Calculated properties

Crystal	Symmetry	Case	Functional	Remark	Result
rhombohedral Cd2Zn3S3Se2	R3m	(11-20) face, slab thickness = 4.0 Å	revTPSS	-	electron affinity 3.34 eV
BiSbSe2Te	C2/m	sheet, 2 layers	PBE+D3(BJ)	-	electron affinity 4.74 eV
hexagonal TaMoS4	P-6m2	Nb-for-Mo substitution, site fraction 1/4	PBE+D3(BJ)	-	substitution energy -0.63 eV
hexagonal VNbC2	P-6m2	-	RPBE	doubtful: it includes the strain energy of another functional's geometry	formation energy -0.11 eV per atom